With harmonic transition-state theory on optB88-vdW//rev-vdW-DF2, we obtain for the elementary step CH3CH(CH3)NCHCO* + * → CH3CH(CH3)NCH* + CO* on Ni(111) (remark: the same calculation in rev-vdW-DF2 missed its lab check on barriers) a log10 of the forward rate constant in s⁻¹ (200 °C) of 8.8, a log10 of the forward rate constant in s⁻¹ (300 °C) of 9.7, a log10 of the forward rate constant in s⁻¹ (400 °C) of 10.3 and a log10 of the backward rate constant in s⁻¹ (300 °C, per site at unit coverages) of 1.0. With harmonic transition-state theory on RPBE//rev-vdW-DF2, we obtain for the reaction SiC* → C* + Si* on Al-terminated θ-CuAl2(001) (remark: the saddle has no imaginary mode on a rigid slab) a log10 of the forward rate constant in s⁻¹ (200 °C) of 5.7, a log10 of the forward rate constant in s⁻¹ (300 °C) of 6.9, a log10 of the forward rate constant in s⁻¹ (400 °C) of 7.7 and a log10 of the backward rate constant in s⁻¹ (300 °C, per site at unit coverages) of 2.6. Calculations on the elementary step H2O(ads) + Cl(ads) → HCl(ads) + OH(ads) on the Si-terminated (110) surface of Mo3Si with harmonic transition-state theory on rev-vdW-DF2 (remark: this method missed its lab check on barriers) yield a log10 of the forward rate constant in s⁻¹ (200 °C, per site at unit coverages) of 7.9, a log10 of the forward rate constant in s⁻¹ (300 °C, per site at unit coverages) of 8.9, a log10 of the forward rate constant in s⁻¹ (400 °C, per site at unit coverages) of 9.7 and a log10 of the backward rate constant in s⁻¹ (300 °C, per site at unit coverages) of 12.0. With harmonic transition-state theory on optB88-vdW//rev-vdW-DF2, we obtain for the reaction Rh(PF3)3* → Rh(PF3)2* + PF3* on Al/Rh-terminated RhAl(110) (remark: the same calculation in rev-vdW-DF2 missed its lab check on barriers) a log10 of the forward rate constant in s⁻¹ (200 °C) of 6.3, a log10 of the forward rate constant in s⁻¹ (300 °C) of 7.3, a log10 of the forward rate constant in s⁻¹ (400 °C) of 8.1 and a log10 of the backward rate constant in s⁻¹ (300 °C, per site at unit coverages) of 1.0. Calculations on the reaction CoCp2* → Co(cyclo[CCHCHCHCH])(Cp)* + H* on Co/Si-terminated CoSi(100) precovered with 20.5 Co per nm² (1.56 nm² surface supercell) with harmonic transition-state theory on optB88-vdW//rev-vdW-DF2 (remark: the same calculation in rev-vdW-DF2 missed its lab check on clean surfaces' barriers; it may split as it lands; may be too fast, as any rise to the separated fragments isn't counted) yield a log10 of the forward rate constant in s⁻¹ (200 °C) of 8.8, a log10 of the forward rate constant in s⁻¹ (300 °C) of 9.5 and a log10 of the forward rate constant in s⁻¹ (400 °C) of 10.1. Calculations on the reaction CH3NC(CH3)O* → CH3C(O)NCH2* + H* on Ru(10-15) with harmonic transition-state theory on RPBE//rev-vdW-DF2 yield a log10 of the forward rate constant in s⁻¹ (200 °C) of 3.8, a log10 of the forward rate constant in s⁻¹ (300 °C) of 5.3, a log10 of the forward rate constant in s⁻¹ (400 °C) of 6.4 and a log10 of the backward rate constant in s⁻¹ (300 °C, per site at unit coverages) of 4.9. With harmonic transition-state theory on rev-vdW-DF2, we obtain for the reaction Ti(N(CH3)2)3(Cp)* → Ti(N(CH3)2)2(Cp)* + N(CH3)2* on Al-terminated γ-TiAl(110) (remark: this method missed its lab check on barriers) a log10 of the forward rate constant in s⁻¹ (200 °C) of 3.8, a log10 of the forward rate constant in s⁻¹ (300 °C) of 5.1, a log10 of the forward rate constant in s⁻¹ (400 °C) of 6.0, a log10 of the backward rate constant in s⁻¹ (300 °C, per site at unit coverages) of -7.3 and a log10 of the reaction probability per collision from the gas (300 °C) of -6.7. Calculations on the decomposition of chemisorbed or physisorbed CH2NH to surface-bound CH2N and H on Al/Ir-terminated IrAl(110) with harmonic transition-state theory on r²SCAN+rVV10//rev-vdW-DF2 (remark: the same calculation in rev-vdW-DF2 missed its lab check on barriers) yield a log10 of the forward rate constant in s⁻¹ (200 °C) of 2.9, a log10 of the forward rate constant in s⁻¹ (300 °C) of 4.8, a log10 of the forward rate constant in s⁻¹ (400 °C) of 6.1, a log10 of the backward rate constant in s⁻¹ (300 °C, per site at unit coverages) of -0.7 and a log10 of the reaction probability per collision from the gas (300 °C) of 0.0. Calculations on CH3CHCHC(a) → CH2CHCHC(a) + H(a) on the Si-terminated (111) face of CoSi2 with harmonic transition-state theory on r²SCAN+rVV10//rev-vdW-DF2 (remark: the same calculation in rev-vdW-DF2 missed its lab check on barriers) yield a log10 of the forward rate constant in s⁻¹ (200 °C) of 1.4, a log10 of the forward rate constant in s⁻¹ (300 °C) of 3.5, a log10 of the forward rate constant in s⁻¹ (400 °C) of 5.0 and a log10 of the backward rate constant in s⁻¹ (300 °C, per site at unit coverages) of 4.4. With harmonic transition-state theory on optB88-vdW//rev-vdW-DF2, we obtain for the reaction CF2* → CF* + F* on Rh(211) (remark: the same calculation in rev-vdW-DF2 missed its lab check on barriers) a log10 of the forward rate constant in s⁻¹ (200 °C) of 6.4, a log10 of the forward rate constant in s⁻¹ (300 °C) of 7.5, a log10 of the forward rate constant in s⁻¹ (400 °C) of 8.3 and a log10 of the backward rate constant in s⁻¹ (300 °C, per site at unit coverages) of 0.0. With harmonic transition-state theory on r²SCAN+rVV10//rev-vdW-DF2, we obtain for MoO(OH)* dissociation to MoO2* and H* on Mo/Si-terminated t-MoSi2(110) (remark: the same calculation in rev-vdW-DF2 missed its lab check on barriers) a log10 of the forward rate constant in s⁻¹ (200 °C) of 4.0, a log10 of the forward rate constant in s⁻¹ (300 °C) of 5.4, a log10 of the forward rate constant in s⁻¹ (400 °C) of 6.4 and a log10 of the backward rate constant in s⁻¹ (300 °C, per site at unit coverages) of 4.0. With harmonic transition-state theory on RPBE//rev-vdW-DF2, we obtain for the elementary step Al(CH3)2Cl2* + RuCl(CO)3* → Ru(CH3)Cl(CO)3* + Al(CH3)Cl2* on Al-terminated RuAl(100) a log10 of the forward rate constant in s⁻¹ (200 °C, per site at unit coverages) of -6.3, a log10 of the forward rate constant in s⁻¹ (300 °C, per site at unit coverages) of -2.8, a log10 of the forward rate constant in s⁻¹ (400 °C, per site at unit coverages) of -0.3 and a log10 of the backward rate constant in s⁻¹ (300 °C, per site at unit coverages) of -1.2. With harmonic transition-state theory on r²SCAN+rVV10//rev-vdW-DF2, we obtain for SiF2CH3(a) → SiFCH3(a) + F(a) on the Si-terminated (10-12) face of NbSi2 (remark: the same calculation in rev-vdW-DF2 missed its lab check on barriers) a log10 of the forward rate constant in s⁻¹ (200 °C) of 7.1, a log10 of the forward rate constant in s⁻¹ (300 °C) of 8.1, a log10 of the forward rate constant in s⁻¹ (400 °C) of 8.8 and a log10 of the backward rate constant in s⁻¹ (300 °C, per site at unit coverages) of 10.4. Calculations on the reaction SiH3Cl* → SiH3* + Cl* on Mo(111) with harmonic transition-state theory on RPBE//rev-vdW-DF2 (remark: it probably has a faster way to split) yield a log10 of the forward rate constant in s⁻¹ (200 °C) of 11.7, a log10 of the forward rate constant in s⁻¹ (300 °C) of 11.8, a log10 of the forward rate constant in s⁻¹ (400 °C) of 12.0, a log10 of the backward rate constant in s⁻¹ (300 °C, per site at unit coverages) of -4.5 and a log10 of the reaction probability per collision from the gas (300 °C) of 0.0. Calculations on the Langmuir–Hinshelwood step Al(N(CH3)2)2* + Ta(CH3)3Cl2* → Al(N(CH3)2)2Cl* + Ta(CH3)3Cl* on the Al-terminated Al3Ta(110) slab with harmonic transition-state theory on rev-vdW-DF2 (remark: this method missed its lab check on barriers; an adsorbed state has a lower form, perhaps behind a barrier; the program warned about an electronic state; a lower minimum lies just before the saddle) yield a log10 of the forward rate constant in s⁻¹ (200 °C, per site at unit coverages) of 13.0, a log10 of the forward rate constant in s⁻¹ (300 °C, per site at unit coverages) of 13.1 and a log10 of the forward rate constant in s⁻¹ (400 °C, per site at unit coverages) of 13.1. Calculations on the reaction Ni(cyclo[C(CHCH3)CHCHCHCH])* → Ni* + cyclo[C(CHCH3)CHCHCHCH]* on Ni-terminated δ-Ni2Si(100) (axes b < a < c) with harmonic transition-state theory on rev-vdW-DF2 (remark: this method missed its lab check on barriers) yield a log10 of the forward rate constant in s⁻¹ (200 °C) of 3.2, a log10 of the forward rate constant in s⁻¹ (300 °C) of 4.9, a log10 of the forward rate constant in s⁻¹ (400 °C) of 6.2 and a log10 of the backward rate constant in s⁻¹ (300 °C, per site at unit coverages) of 9.1.